Simulation summary

[DFT-PBEsol] Li2TaNbO6 (R-3), (11-20) surface, 10.3 Å film: ⟨dNN⟩ = 1.889 Å, slab thickness between the outermost nuclei = 9.749 Å, separation of the closest pair of atoms = 1.768 Å
[DFT-PBE] SnInAu (P3m1), (11-20) slab, slab thickness = 3.7 Å: ⟨dNN⟩ = 2.746 Å, slab thickness between the outermost nuclei = 1.840 Å, separation of the closest pair of atoms = 2.729 Å
[DFT (r2SCAN)] monoclinic ZrO2 (P21/c), (010) surface, 10.4 Å film: ⟨dNN⟩ = 2.041 Å, slab thickness between the outermost nuclei = 9.457 Å, separation of the closest pair of atoms = 1.924 Å
[DFT (r2SCAN)] Ga3Sb2P (Imm2), (010) surface, 12.5 Å film: ⟨dNN⟩ = 2.458 Å, slab thickness between the outermost nuclei = 10.91 Å, separation of the closest pair of atoms = 2.334 Å
[DFT-PBEsol] In2CuAgS4 (I-4), (100) slab, slab thickness = 5.6 Å: ⟨dNN⟩ = 2.292 Å, slab thickness between the outermost nuclei = 5.553 Å, separation of the closest pair of atoms = 2.102 Å
[DFT-PBEsol] Al2RhRu (P4/mmm), (110) slab, slab thickness = 6.3 Å: ⟨dNN⟩ = 2.547 Å, slab thickness between the outermost nuclei = 4.198 Å, separation of the closest pair of atoms = 2.524 Å
[DFT (r2SCAN)] ZrTiN2 (R-3m), (11-20) surface, 7.8 Å film: ⟨dNN⟩ = 2.068 Å, slab thickness between the outermost nuclei = 6.161 Å, separation of the closest pair of atoms = 1.973 Å
[DFT-PBE] Hg2SSe (P3m1), (11-20) slab, slab thickness = 8.7 Å: ⟨dNN⟩ = 2.549 Å, slab thickness between the outermost nuclei = 7.147 Å, separation of the closest pair of atoms = 2.504 Å
[DFT-PBEsol] L10 PtFe, (110) slab, slab thickness = 7.6 Å: ⟨dNN⟩ = 2.610 Å, slab thickness between the outermost nuclei = 5.634 Å, separation of the closest pair of atoms = 2.609 Å
[DFT-PBEsol] PdK2F4 (I4/mmm), (001) slab, slab thickness = 19.2 Å: ⟨dNN⟩ = 2.249 Å, slab thickness between the outermost nuclei = 16.94 Å, separation of the closest pair of atoms = 2.050 Å
[DFT-PBE] Co2Fe3, (0001)-oriented film, ~8 Å thick ({111} of the parent cubic lattice), outermost Co replaced by Ni: ⟨dNN⟩ = 2.384 Å, vertical distance between the top and bottom atoms = 7.044 Å, nearest-neighbor distance between a substituted site and the rest of the film = 2.303 Å
[DFT (r2SCAN)] TiZrHf2N4 (C2/m), (010) slab, slab thickness = 4.7 Å: ⟨dNN⟩ = 2.071 Å, slab thickness between the outermost nuclei = 3.244 Å, separation of the closest pair of atoms = 1.899 Å
[DFT-PBEsol] NbHfCN (P3m1), (11-20) slab, slab thickness = 4.6 Å: ⟨dNN⟩ = 2.058 Å, slab thickness between the outermost nuclei = 3.031 Å, separation of the closest pair of atoms = 1.998 Å
[DFT-PBEsol] MoGeSi (I4mm), (110) surface, 11.5 Å film: ⟨dNN⟩ = 2.565 Å, slab thickness between the outermost nuclei = 9.379 Å, separation of the closest pair of atoms = 2.494 Å
[DFT-PBE] 2H-MnBaO3 (P6_3/mmc), (11-20) slab, slab thickness = 8.6 Å (remark: not the ground state): ⟨dNN⟩ = 2.056 Å, slab thickness between the outermost nuclei = 8.112 Å, separation of the closest pair of atoms = 1.843 Å
[PBE+D3(BJ)] HgCdCl4 (C2/m), two-dimensional (2D) nanosheet, 1 ML: ⟨dNN⟩ = 2.666 Å, vertical distance between the top and bottom atoms = 2.954 Å, cell parameter a = 3.878 Å, b = 6.731 Å
[DFT-PBEsol] Al2In3NAs4 (R3m), (010) slab, slab thickness = 8.1 Å: ⟨dNN⟩ = 2.381 Å, slab thickness between the outermost nuclei = 7.208 Å, separation of the closest pair of atoms = 2.088 Å
[DFT-PBEsol] B2 CdSc, (110) slab, slab thickness = 7.4 Å: ⟨dNN⟩ = 3.003 Å, slab thickness between the outermost nuclei = 4.919 Å, separation of the closest pair of atoms = 2.992 Å
[DFT-PBEsol] InTe (C2/m), (010) slab, slab thickness = 4.5 Å: ⟨dNN⟩ = 2.829 Å, slab thickness between the outermost nuclei = 3.470 Å, separation of the closest pair of atoms = 2.809 Å
[DFT-PBE] MoTiSi2, (100)-oriented film, roughly 8 angstroms thick, using the ordered phase's crystallographic axes, outermost titanium atoms replaced by zirconium: ⟨dNN⟩ = 2.469 Å, vertical distance between the top and bottom atoms = 6.149 Å, nearest-neighbor distance between a substituted site and the rest of the film = 2.629 Å
[DFT-PBE] CaBe2Ge2-type Ni2LaAs2, (100) slab, slab thickness = 4.3 Å: ⟨dNN⟩ = 2.459 Å, slab thickness between the outermost nuclei = 2.758 Å, separation of the closest pair of atoms = 2.353 Å
[DFT-PBE] VTaC2 (R-3m), (11-20) surface, 6.2 Å film: ⟨dNN⟩ = 2.028 Å, slab thickness between the outermost nuclei = 4.621 Å, separation of the closest pair of atoms = 1.941 Å
[DFT-PBE] Ru2TiTa (P4/mmm), (110) slab, slab thickness = 4.4 Å: ⟨dNN⟩ = 2.565 Å, slab thickness between the outermost nuclei = 2.169 Å, separation of the closest pair of atoms = 2.562 Å
[DFT-PBEsol] MgCdSe2 (Pmn21), (010) surface, 8.5 Å film: ⟨dNN⟩ = 2.564 Å, slab thickness between the outermost nuclei = 6.709 Å, separation of the closest pair of atoms = 2.545 Å